crystal; system; theory; remark; result
O dangling bond (backed by one Si) near the interface of SiO2 on the polar faces of 4H-SiC; 3.3 Å into the amorphous SiO2 from interface 1, the Si face, (0001), of 4H-SiC against SiO2, total charge 0, reaction: O-H + H′2 → O-H′ + HH′; HISS; "one path at one site in one model; the same calculation in HSE06 missed its lab check"; "E_a,fwd 3.25 eV; activation energy for the reverse reaction, E_a,r 3.32 eV; reaction energy, ΔE -0.07 eV"
supported Zn_5 cluster on bare TiN(111), Ti-terminated; lowest form found, unreacted with the surface; DFT-PBEsol; "the same calculation in r2SCAN+rVV10 missed its lab check; includes a change of the slab's own moment; a larger cell may hold a lower, longer shape; the slab's magnetism may be an artefact"; "energy gain per atom on clustering of isolated adatoms (positive if clustering is favorable) 0.21 eV; formation energy per atom relative to the bulk metal -0.50 eV; per-atom atomisation energy of the adsorbed cluster into gas-phase atoms, leaving the clean slab 2.09 eV; energy cost of dividing into two surface-bound clusters with 3 and 2 atoms 0.55 eV"